Computed values

Compound & Space group & System & Method & Remark & Result \\
\hline
Hf3Nb4C2N5 & Cm, #8 & - & DFT-HSE06 & - & density of states within about 0.4 eV of the Fermi level 0.263 states/eV per atom \\
Sc3Pd2Ni & P-3m1 & (10-10) surface, 3.9 Å film & DFT-r2SCAN & - & work function 2.87 eV \\
In7P2As4Sb & P1, #1 & - & DFT-HSE06 & doubtful: the run may have ended in a false, metastable or unconverged electronic or spin state & calculated widest gap near the Fermi level 0.213 eV \\
Rb2Li4Ac2BiSb3 & Cm, #8 & - & SevenNet-l3i5 (machine-learned potential) & - & transverse speed of sound in a polycrystal 1.117 km/s; elastic Debye temperature 115.4 K \\
Sc4Rh2CoZn & R-3m, #166 & - & r2SCAN+rVV10 & - & density of states within about 0.4 eV of the Fermi level 0.501 states/eV per atom \\
Ca2RhAgN & P4/mmm, #123 & Sr_{Ca}, substitution level 1/12 & r2SCAN+D3(BJ)-ATM & - & density of states within about 0.4 eV of the Fermi level 0.356 states/eV per atom \\
Ba2MgAl3Ge4 & C222, #21 & Ga_{Al} (5-fold site), substitution level 1/9 & DFT-PBEsol & - & density of states within about 0.4 eV of the Fermi level 0.308 states/eV per atom \\
Sn3Ge5Se3Te5 & Pm, #6 & neutral V_{Te} (site 5 of 5), 32-atom supercell, referenced to the pure elements & DFT-HSE06 & doubtful: it includes the strain energy of another functional's geometry & formation energy 1.10 eV \\